{"compound": "CSe2", "space_group": "P42/mnm", "method": "v2-sregTM", "conduction-band effective mass [mₑ]": 1.29}
{"compound": "W2CrTe4Se2", "space_group": "P3m1", "system": "spins alternating (10-10) planes", "method": "BEEF-vdW", "remark": "doubtful: it includes the strain energy of another functional's geometry", "energy referenced to the state obtained from a ferromagnetic (FM) initial guess [meV per Cr atom]": -111.9}
{"compound": "Ir2Ni2Pt3", "space_group": "R3m, no. 160", "method": "PBEsol", "E_f [eV per atom]": 0.0}
{"compound": "C5GeSi10", "space_group": "P3m1, no. 156", "method": "vdW-DF3-opt2", "calculated band gap [eV]": 0.0}
{"compound": "ordered In0.5Al3.5NAs3", "space_group": "Pmm2, no. 25", "method": "r²SCAN", "average volume per atom [Å³/atom]": 20}
{"compound": "Eu2N2O2Si", "space_group": "P-3m1, no. 164", "method": "r²SCAN", "net spin moment [μ_B/atom]": 1.7}
{"compound": "MoNb2Ni", "space_group": "Fm-3m, no. 225", "method": "PBEsol", "average volume per atom [Å³/atom]": 15}
{"compound": "Mo4Ti3", "space_group": "I4/mmm, no. 139", "method": "HSE06", "density of states within about 0.2 eV of the Fermi energy [states/eV per atom]": 0.736}